Simulation summary

Compound, Case, Functional, Remark, ΔH_subl at T = 298 K [kJ/mol]
sublimation Al2(C8H15N2)2(Et)4(s) → Al2(C8H15N2)2(Et)4(g) (C8H15N2 has SMILES CCC(C)N=C1CCC[N-]1), "P21/c phase, molecular solid, 2 formula units in each primitive cell", r2SCAN-D4//rev-vdW-DF2, the same calculation in rev-vdW-DF2 missed its lab check on differences between like compounds, 139.9
sublimation 1/2 Li2(hmds)2(C4H10O)2(s) → LiC10H28NOSi2(g) (C4H10O has SMILES CCOCC), "P-4n2 phase, molecular solid, 2 formula units in each primitive cell", rev-vdW-DF2, this method missed its lab check on differences between like compounds; this functional's sublimation energies depend on the pseudopotentials, 152.6